IrSn (space group #164), antimony-on-tin substitution (Sb_Sn), 1/18 substitution by r²SCAN -> lattice constant a 3.992 angstrom, length of lattice vector c 5.626 angstrom, average bond length at the dopant site (6 nearest neighbors) 2.662 angstrom, volume change per atom -0.016 %
Y8As4P3S (space group #166) by r²SCAN -> lattice constant a 8.109 angstrom, length of lattice vector c 19.86 angstrom